Simulation summary

Rb2Cs2Se3S3 [Cm] by PBE+D3(BJ) -> enthalpy of formation -0.90 eV per atom
Ti4Ga3Al [Pmmm] by rev-vdW-DF2 (remark: doubtful: it includes the strain energy of another functional's geometry) -> enthalpy of formation -0.47 eV per atom
Pb5ZnS4Se2 [C2/m, #12] by SevenNet-l3i5 (machine-learned potential) -> lowest optical phonon frequency at Γ (imaginary shown as negative) -96.28 cm-1
CuFe [P-6m2, #187] by DFT-PBE -> mean atomic volume 12.0 Å³/atom
PdCo [P-3m1, #164] by vdW-DF2 -> density of electronic states g(E) within roughly 0.2 eV on either side of the Fermi level 0.855 states/eV per atom, average electron speed at the Fermi level 3.688 10⁵ m/s, near-E_F spin polarization -62.70 %, largest local spin magnetic moment μ_spin 1.812 μ_B [measured: PdCo (phase not stated): ordered moment 1.97 μB (for Co, neutron diffraction)]
CdSiCS [P3m1] by PBE+D3(BJ) -> calculated VBM–CBM gap 0.58 eV
SnSi2 [C2/m, #12] by DFT-PBE -> minimum distance from Sn to any other atom 2.597 Å
antiperovskite MgCNi3, -0.8% uniaxial deformation along [001] by MACE-MPA-0 (machine-learned potential) -> mean atomic volume 11.0 Å³/atom
WHfSi2O8 [Imm2, #44], biaxially strained by -1% in the (001) plane by DFT-PBEsol (remark: doubtful: the gap is so narrow that the bands may be inverted) -> direction-averaged hole mass m_h (harmonic mean) 2.550 m_e
Fe3Pt2Pd3Mn4 [P2/m, #10] by PET-OMat-S (machine-learned potential) (remark: not the ground state) -> Voigt–Reuss–Hill shear modulus 59.66 GPa, Young's modulus (Voigt–Reuss–Hill average) 151.2 GPa
W2MoC3 [P-6m2, #187] by PET-OMat-S (machine-learned potential) -> lowest optical phonon frequency at Γ (imaginary shown as negative) 139.2 cm-1
PbCdF4 [P4/mmm, #123] by PW91 -> average electron effective mass 0.50 m_e
Hf2Au [I4/mmm], on the lattice of Hf2Cu by DFT-PBEsol -> product of resistivity and electron mean free path in the ab plane 18.43 10⁻¹⁶ Ω m², ρλ along the c-axis 16.48 10⁻¹⁶ Ω m²
ordered In0.75Al0.25P0.75As0.25 [Aem2, #39], -0.5% uniaxial deformation along [010] by SevenNet-0 (machine-learned potential) -> strain energy 0.144 meV per atom, uniaxial stress (tension positive) -0.365 GPa
CuNbO3 [R3c, #161] by DFT-PBEsol -> direction-averaged hole mass m_h (harmonic mean) 2.177 m_e, max. Γ phonon freq. (computed cell) 785.3 cm-1
Ga2AlN3 [Cmc2_1, #36] by DFT-PBEsol -> maximum first-shell Al–neighbour separation r_max 1.898 Å
SnGeSiN4 [Pm], +0.5% uniaxial strain along [100] by HSE06@PBE -> calculated minimum direct energy gap 2.999 eV
ordered Sn0.5Ge0.5O2 [Pmn2_1, #31], +1.5% uniaxial deformation along [100] by GW (G0W0 from PBE) -> calculated VBM–CBM gap 1.90 eV
CuPt-ordered In0.5Ga0.5Sb [R3m, #160], biaxially strained by -1.5% in the (0001) plane by DFT-PBEsol -> lattice strain perpendicular to the (0001) planes 0.840 %
HgCrV3O10 [C2/m, #12] by DFT (r2SCAN) -> largest local spin magnetic moment μ_spin 1.480 μ_B
BaMnO3 (barium manganite) [R3m, #160] by PBE+U -> enthalpy of formation -2.50 eV per atom
RuNbO4 [Cmmm, #65] by DFT-PBE -> enthalpy of formation -1.84 eV per atom
Pd5CoSi2Ge [Amm2], -3% uniaxial strain along [100] by PET-OMat-S (machine-learned potential) -> mean atomic volume 14.2 Å³/atom
InGa2YN4 [P-42m, #111] by SevenNet-0 (machine-learned potential) -> mean atomic volume 14.5 Å³/atom